DFT results

formula, case, theory, remark, NQCC C_Q for ¹⁷O [MHz], EFG asymmetry parameter η
"InGaZnO4 (amorphous, quench rate = 3 K/ps)", "O atom (bonded to 2 Ga and 2 Zn; 3.24 Å from the defect) at interstitial H (charge -1; as a hydroxyl; nearest metals Ga at 2.6 Å, Ga at 2.6 Å, Zn at 3.1 Å, Zn at 3.1 Å and Zn at 3.2 Å)", DFT (r2SCAN), "such values missed their lab check; a learned potential made the glass; metals trap two of the electrons, and in HSE06 such forms are almost never as stable as charge +1; includes a lasting rearrangement of the glass", -3.19, 0.15